Computed values

* Ba2Pt3Ag8Cd6 (space group R-3m): DFT-r2SCAN volume 21.2 Å³/atom
* Sr13Pd2 (space group No. 2): r2SCAN+rVV10 volume 49.0 Å³/atom
* Ba4La3H17 (space group No. 148): r2SCAN+rVV10 volume 15.5 Å³/atom
* Rb(As4O6)(BF4) (space group No. 216): DFT-r2SCAN volume 17.6 Å³/atom
* Ga8BiAs7 (space group No. 216): r2SCAN+rVV10 volume 23.5 Å³/atom
* LuTh3C4 (space group No. 8): DFT-r2SCAN volume 19.5 Å³/atom
* K2BiS2 (space group P-1): r2SCAN+rVV10 volume 32.3 Å³/atom
* Hf3Zr3W4N6S8Br4F2 (space group No. 146): DFT-r2SCAN volume 19.3 Å³/atom